Computed values

With PBEsol on rescaled r2SCAN geometries, we obtain for (111) cleavage of strontium titanium oxide (SrTiO3) [Pm-3m] (cubic perovskite structure, cleavage dividing the atoms of one atomic plane between the two halves, O-terminated on one surface and SrO-terminated on the other) (remark: not checked against measurements; in r2SCAN the structure is unstable, or nearly so, even before it's strained; this cut was chosen for its relaxed work, and a flat one may break fewer bonds) a rigid-block cohesive strength estimated at the separation of maximum traction in r2SCAN of 33.8 GPa.

Calculations on (100) cleavage of beryllium telluride (BeTe) [F-43m] (fracture surfaces ending in Be and Te layers respectively, originally 1.42 Å apart) with r2SCAN+rVV10 on r2SCAN geometries (remark: not checked against measurements) yield a rigid-block cohesive strength estimated at the separation of maximum traction in r2SCAN of 23.6 GPa.